{"compound": "Cs₂SrSn₂S₄", "space_group": "C2/m, monoclinic", "system": "(100) facet, slab thickness = 7.9 Å", "method": "DFT (r2SCAN)", "surface energy γ [J m⁻²]": 0.15}
{"compound": "CuAl4", "space_group": "R-3m", "system": "(10-11) surface, 9.7 Å film", "method": "HISS", "remark": "doubtful: it includes the strain energy of another functional's geometry", "surface energy γ [J m⁻²]": 1.01}
{"compound": "BaTlAs", "space_group": "P3m1", "system": "(11-20) surface, 4.6 Å film", "method": "PET-OMat-S (machine-learned potential)", "surface energy γ [J m⁻²]": 0.36}
{"compound": "LaO₂", "space_group": "C2/m, monoclinic", "system": "(010) facet, slab thickness = 6.1 Å", "method": "DFT (r2SCAN)", "surface energy γ [J m⁻²]": 1.08}
{"compound": "WRu₃", "space_group": "I4/mmm, tetragonal", "system": "(100) facet, slab thickness = 3.8 Å", "method": "DFT (r2SCAN)", "surface energy γ [J m⁻²]": 3.21}
{"compound": "Ba₂HfS₂Se₂", "space_group": "I4/mmm, tetragonal", "system": "(100) facet, slab thickness = 9.8 Å", "method": "DFT (r2SCAN)", "surface energy γ [J m⁻²]": 0.54}
{"compound": "RhCo", "space_group": "C2/m", "system": "(001) surface, 4.3 Å film", "method": "DFT (PBEsol)", "surface energy γ [J m⁻²]": 2.74}
{"compound": "Hf₃Si", "space_group": "I4̄, tetragonal", "system": "(110) facet, slab thickness = 7.6 Å", "method": "SevenNet-l3i5 (machine-learned potential)", "surface energy γ [J m⁻²]": 1.59}
{"compound": "VNi₂Al", "space_group": "P4/mmm, tetragonal", "system": "(110) facet, slab thickness = 3.7 Å", "method": "DFT-LDA", "remark": "doubtful: it includes the strain energy of another functional's geometry", "surface energy γ [J m⁻²]": 2.47}
{"compound": "Y₂ZnSn", "space_group": "P2₁/m, monoclinic", "system": "(010) facet, slab thickness = 4.2 Å", "method": "hybrid DFT (HSE06)", "remark": "doubtful: it includes the strain energy of another functional's geometry", "surface energy γ [J m⁻²]": 1.16}
{"compound": "Y₃Au₂Ga", "space_group": "P4/mmm, tetragonal", "system": "(110) facet, slab thickness = 10.0 Å", "method": "SG4", "remark": "doubtful: it includes the strain energy of another functional's geometry", "surface energy γ [J m⁻²]": 1.17}
{"compound": "PtSn4", "space_group": "P4/nbm", "system": "(100) surface, 9.7 Å film", "method": "DFT (r2SCAN)", "surface energy γ [J m⁻²]": 0.62}